Calculated properties

At the r²SCAN+rVV10 level, the reaction Si-CH3 + HBr → Si-Br + CH4 of one molecule with one Si-CH3 bond in carbon-doped oxide (SiCOH) with one CH3 per Si (amorphous Si22C22O33H66 model) (at one 1.85 Å bond picked for a low transition state, with the attacked Si bonded to 2 O and 2 C, and the leaving C to 3 H and 1 Si at angles of 111°, 111° and 113° to the bond, in the product) (remark: the glass is a bond-switching model) shows a distance from the attacked Si to the molecule's Br of 2.22 Å.